When R-3m PtCoO2(11-20) on I4/mcm Zr2Si(001) is calculated with r2SCAN+rVV10, the work of separation is 4.70 J/m², the shortest distance across is 2.04 Å and the contact potential is 0.782 eV.